| Compound | Symmetry | Functional | Theoretical VBM–CBM gap [eV] |
|---|---|---|---|
| LiSr₂Rh | R3m | r2SCAN+rVV10 | 0.00 |
| BaGaBi₂ | I4/mmm | r2SCAN+rVV10 | 0.00 |
| ScIn(AsO4)2 | C2/m | HSE06 | 4.64 |
| Ca3GaN3 | P63/m | evGW0 | 2.05 |
| ZnSnSbP | Cc | r2SCAN | 0.54 |
| MoCd₇Sn₈Sb₈As₈ | P1 | HSE06 | 0.24 |
| SrGeO2 | Pmmn | HSE06 | 2.88 |
| Sr₂Zr₇O₁₆ | R-3 | HSE06 | 5.67 |